{"compound": "CuGaS2(110) [I-42d] on top of CaF2(110) [Fm-3m]", "method": "r2SCAN+rVV10 with HSE06 band edges", "band offset VBM(CuGaS2) − VBM(CaF2) [eV]": 4.75, "band offset CBM(CuGaS2) − CBM(CaF2) [eV]": -2.56}